compound & symmetry & case & method & remark & result \\
\hline
trigonal Al$_6$Ga$_2$N$_7$P & P3m1, #156 & gallium-site zinc (next to 1 N), 12.5% Zn & PBEsol & - & density of states N(E) averaged over approximately E$_F$ ± 0.4 eV 0.058 states/eV per atom \\
rhombohedral SnSbAs$_2$ & R3m, #160 & tin-site bismuth, 25% Bi & v2-sregTM & - & density of states N(E) averaged over approximately E$_F$ ± 0.4 eV 0.358 states/eV per atom \\
tetragonal RhPdSrGe$_2$ & I$\bar{4}$m2, #119 & neutral germanium on the palladium site, 25-atom cell & PBEsol & - & density of states N(E) averaged over approximately E$_F$ ± 0.4 eV 0.526 states/eV per atom \\
PtTe2 & P-3m1 & Sn substituting for Te, 1 in 18 & SCAN+rVV10 & - & density of states N(E) averaged over approximately E$_F$ ± 0.4 eV 0.342 states/eV per atom \\
cubic Laves phase Co$_2$Nb & - & cobalt-site silver, 1 in 16 & PBEsol & - & density of states N(E) averaged over approximately E$_F$ ± 0.4 eV 1.487 states/eV per atom \\
Au7Cu2 & P-62m & neutral B interstitial, 27-atom cell & PBEsol & doubtful & density of states N(E) averaged over approximately E$_F$ ± 0.4 eV 0.295 states/eV per atom \\
orthorhombic W$_6$NbTa$_5$ & Immm, #71 & - & PBEsol & - & density of states N(E) averaged over approximately E$_F$ ± 0.4 eV 0.724 states/eV per atom; arithmetic mean of the Voigt and Reuss shear moduli 78.96 GPa; Hill Young's modulus E$_H$ 215.1 GPa; Poisson's ratio (Hill) 0.362; longitudinal acoustic velocity (polycrystalline average) 4.557 km s⁻¹; polycrystalline shear wave velocity 2.117 km s⁻¹ \\
Heusler AlNi$_2$Sc & - & nickel-site cobalt, 1 in 16 & PBEsol & - & density of states N(E) averaged over approximately E$_F$ ± 0.4 eV 0.649 states/eV per atom \\
cubic Laves phase Co$_2$Y & Fd$\bar{3}$m, #227 & - & r2SCAN+SOC & - & density of states N(E) averaged over approximately E$_F$ ± 0.4 eV 0.809 states/eV per atom; maximum local spin moment 1.333 μ_B; magnitude of the largest atomic orbital magnetic moment 0.072 μ_B \\
TaNb4N5 & Cm & O substituting for N (site 4 of 5), 6.67% O & optB88-vdW & - & density of states N(E) averaged over approximately E$_F$ ± 0.4 eV 0.108 states/eV per atom \\
orthorhombic RuTaSi & Pnma, #62 & neutral ruthenium on the tantalum site, 24-atom cell & HSE06 & - & density of states N(E) averaged over approximately E$_F$ ± 0.4 eV 0.369 states/eV per atom \\
orthorhombic FeHfB$_4$ & Cmmm, #65 & - & rMS-RPBEl & - & density of states N(E) averaged over approximately E$_F$ ± 0.4 eV 0.312 states/eV per atom \\